Computed values

rMS-RPBEl run on NbIr₂Co (space group Cmcm) finished: computed energy band gap = 0.00 eV